Calculated properties

monoclinic ordered Cd0.6Zn0.4Te in Cm, no. 8, (0 1 0)-oriented surface, 8.9 Å thick
functional: r2SCAN+rVV10
ionization potential: 5.54 eV

rhombohedral Cs4RbCuSb2 in R-3m, no. 166, (10-10)-oriented surface, 9.1 Å thick
functional: r²SCAN
ionization potential: 1.41 eV

monoclinic Rb2Se5 in C2/m, no. 12, (0 1 0)-oriented surface, 8.5 Å thick
functional: HSE
ionization potential: 4.57 eV

monoclinic Ag4SiSe4 in Cm, no. 8, (0 1 0)-oriented surface, 8.8 Å thick
functional: HISS
ionization potential: 6.30 eV